Q: What does DFT (r2SCAN) give for LaFeRuGe2 (I-4m2)?
A: The volumetric mass density is 7.94 g cm⁻³, the atomization energy per atom is 5.09 eV per atom and the DOS at the Fermi level is 0.498 per eV per atom.

Task: estimate the r2SCAN+rVV10 result for PbBi2HgTe4 (P3m1).
Answer: computed bandgap energy 0.3 eV